First-principles data

PBEsol + a Boltzmann size-effect model predicts that Pd2In (Pnma) (averaged over orientations, single crystal with fully diffuse surfaces) (remark: not checked against measurements; its bulk resistivity comes from a calculation that missed its lab check) has a line resistivity at 295 K (5 nm CD, aspect ratio 1) of 47.0 μΩ cm, a line resistivity at 295 K (10 nm CD, aspect ratio 1) of 30.7 μΩ cm, a line resistivity at 295 K (20 nm CD, aspect ratio 1) of 22.3 μΩ cm and a line resistivity at 295 K (50 nm CD, aspect ratio 1) of 17.3 μΩ cm.
r2SCAN + a Boltzmann size-effect model predicts that InNi2Lu2 (Cmmm, no. 65) ((001) surface on top, current in-plane and orthogonal to [100], single-crystal, purely diffuse surfaces, a the shorter of the a and b axes) (remark: not checked against measurements; its bulk resistivity comes from a calculation that missed its lab check) has a line resistivity at 295 K (5 nm CD, aspect ratio 1) of 75.6 μΩ cm, a line resistivity at 295 K (10 nm CD, aspect ratio 1) of 55.7 μΩ cm and a line resistivity at 295 K (20 nm CD, aspect ratio 1) of 45.0 μΩ cm.